{"formula": "Co2GeS2Se", "sg": "P21", "xc": "PBEsol", "mean atomic volume [Å3/atom]": 14.0}